Simulation summary

Formula, Space group, Theory, Remark, Result, experiment
Mg2CrBi, P-1, r²SCAN+rVV10, -, largest atomic magnetic moment 3.34 μ_B; saturation magnetization 0.00 T; modulus of the electron spin polarization P(E_F) 4 %, -
CoNi₂O₄ spinel, "Fd3̄m, #227", r²SCAN+U, -, largest atomic magnetic moment 2.72 μ_B; saturation magnetization 0.17 T; modulus of the electron spin polarization P(E_F) 100 %; FM stabilisation energy against the most favourable competing order -106 meV per magnetic atom, -
K7Ti7SbTe13, R3, r²SCAN, the magnetic order is undecided, largest atomic magnetic moment 0.96 μ_B; saturation magnetization 0.08 T; modulus of the electron spin polarization P(E_F) 100 %; FM stabilisation energy against the most favourable competing order 0.0 meV per magnetic atom, -
Ni2Pd4Te, P4/mmm, GGA-PBEsol, the magnetic order is undecided, largest atomic magnetic moment 0.77 μ_B; saturation magnetization 0.15 T; modulus of the electron spin polarization P(E_F) 66 %; FM stabilisation energy against the most favourable competing order 3 meV per magnetic atom, -
V4BS8, F-43m, r²SCAN, -, largest atomic magnetic moment 1.12 μ_B; saturation magnetization 0.28 T; modulus of the electron spin polarization P(E_F) 100 %; FM stabilisation energy against the most favourable competing order 8 meV per magnetic atom, -
CoFeNb₂, "R3̄m, #166", r²SCAN, the magnetic order is undecided, largest atomic magnetic moment 2.72 μ_B; saturation magnetization 0.02 T; modulus of the electron spin polarization P(E_F) 4 %, -
Ni₂O₅Si, "P1̄, #2", HSE06, -, largest atomic magnetic moment 0.91 μ_B; saturation magnetization 0.00 T; FM stabilisation energy against the most favourable competing order -3 meV per magnetic atom, -
calcite-type iron borate, "R3̄c, #167", r²SCAN+U, -, largest atomic magnetic moment 4.05 μ_B; saturation magnetization 0.00 T; FM stabilisation energy against the most favourable competing order -111 meV per magnetic atom, "ordered moment 4.7 μB (for Fe, 77 K), saturation magnetisation 0.0115 T (300 K, weak ferromagnetic moment)"
MgNiFeSnSe4, Pmmn, r²SCAN+rVV10, -, largest atomic magnetic moment 3.09 μ_B; FM stabilisation energy against the most favourable competing order -223 meV per magnetic atom, -
Cr₃Mn₂, "I4/mmm, #139", r²SCAN+rVV10, the magnetic order is undecided, largest atomic magnetic moment 3.19 μ_B; saturation magnetization 0.65 T; modulus of the electron spin polarization P(E_F) 16 %, -
VMo2Cr, F-43m, r²SCAN, -, largest atomic magnetic moment 1.73 μ_B; saturation magnetization 0.11 T; modulus of the electron spin polarization P(E_F) 17 %, -
Ti3C, P63/mmc, r²SCAN, the magnetic order is undecided, largest atomic magnetic moment 0.35 μ_B; saturation magnetization 0.00 T; modulus of the electron spin polarization P(E_F) 0.00 %; FM stabilisation energy against the most favourable competing order -1 meV per magnetic atom, -
copper(III) oxide (Cu₂O₃), "C2/m, #12", r²SCAN, -, largest atomic magnetic moment 0.71 μ_B; saturation magnetization 0.00 T; modulus of the electron spin polarization P(E_F) 0.00 %; FM stabilisation energy against the most favourable competing order -37.5 meV per magnetic atom, -
GaTi₂V, "Cmcm, #63", r²SCAN, -, largest atomic magnetic moment 1.84 μ_B; saturation magnetization 0.34 T; modulus of the electron spin polarization P(E_F) 52 %; FM stabilisation energy against the most favourable competing order 25 meV per magnetic atom, -
Cu₂NaO₄, "I4₁/a, #88", r²SCAN, -, largest atomic magnetic moment 0.19 μ_B; saturation magnetization 0.15 T; modulus of the electron spin polarization P(E_F) 100 %; FM stabilisation energy against the most favourable competing order 6 meV per magnetic atom, -
AlBiMnSc₂, "Pmc2₁, #26", r²SCAN+rVV10, the magnetic order is undecided, largest atomic magnetic moment 3.52 μ_B; saturation magnetization 0.33 T; modulus of the electron spin polarization P(E_F) 25 %; FM stabilisation energy against the most favourable competing order 2 meV per magnetic atom, -
La2PdIrO6, Ima2, r²SCAN, -, largest atomic magnetic moment 0.49 μ_B; saturation magnetization 0.08 T; modulus of the electron spin polarization P(E_F) 99 %; FM stabilisation energy against the most favourable competing order 8 meV per magnetic atom, -
H₆NiV₂, "Cm, #8", r²SCAN, -, largest atomic magnetic moment 1.35 μ_B; saturation magnetization 0.00 T; modulus of the electron spin polarization P(E_F) 0.00 %, -
F₇MoSe, "P1̄, #2", r²SCAN+U+rVV10, -, largest atomic magnetic moment 1.72 μ_B; saturation magnetization 0.00 T; FM stabilisation energy against the most favourable competing order -3 meV per magnetic atom, -
Co₃MgZn₂, "C2/m, #12", r²SCAN, the magnetic order is undecided, largest atomic magnetic moment 1.92 μ_B; saturation magnetization 0.71 T; modulus of the electron spin polarization P(E_F) 42 %; FM stabilisation energy against the most favourable competing order 2 meV per magnetic atom, -
Cr₂S₅Y₂, "P1̄, #2", r²SCAN+rVV10, -, largest atomic magnetic moment 3.39 μ_B; saturation magnetization 0.00 T; FM stabilisation energy against the most favourable competing order -33 meV per magnetic atom, -
CrO₅Ru, "P4/n, #85", r²SCAN+rVV10, -, largest atomic magnetic moment 0.59 μ_B; saturation magnetization 0.00 T; FM stabilisation energy against the most favourable competing order -64 meV per magnetic atom, -
GeRuSiO6, P1, r²SCAN, -, largest atomic magnetic moment 1.05 μ_B; saturation magnetization 0.01 T; modulus of the electron spin polarization P(E_F) 15 %, -
Fe₃Si₄Y₂, "Cmcm, #63", r²SCAN, -, largest atomic magnetic moment 2.63 μ_B; FM stabilisation energy against the most favourable competing order -43.9 meV per magnetic atom, -